Simulation summary

| formula | case | theory | remark | result |
|---|---|---|---|---|
| 180° wall between polar domains on the (10-10) plane of wurtzite Al$_{0.667}$Mg$_{0.167}$Hf$_{0.167}$N | IDB* boundary (zigzag), random-alloy model with 216 sites, one configuration only | r2SCAN+rVV10 | - | a-axis length of the single-domain crystal 3.244 Å; unit-cell edge c of a single domain 4.996 Å |
| wurtzite-type AlN with yttrium substituted on 41.7% of the cation sites | fully relaxed Al$_{28}$Y$_{20}$N$_{48}$ supercell, one special quasi-random structure | DFT (r2SCAN) | not checked against measurements | a-axis length 3.419 Å; lattice parameter c 5.220 Å |